Computed values

trigonal Ba$_2$Sr$_3$Nb$_4$O$_{15}$ in P3m1, no. 156 by MACE-MPA-0 (machine-learned potential) (remark: doubtful: the cell and its end members may not have kept one structure) → energy of mixing ΔE$_{mix}$ (reference states: Ba$_5$Nb$_4$O$_{15}$ and Sr$_5$Nb$_4$O$_{15}$, both in space group P-3m1) 4.713 meV/atom
trigonal Ba$_3$Sr$_2$Nb$_4$O$_{15}$ in P3m1, no. 156 by GGA-PBEsol (remark: doubtful: the cell and its end members may not have kept one structure) → energy of mixing ΔE$_{mix}$ (reference states: Ba$_5$Nb$_4$O$_{15}$ and Sr$_5$Nb$_4$O$_{15}$, both in space group P-3m1) 7.834 meV/atom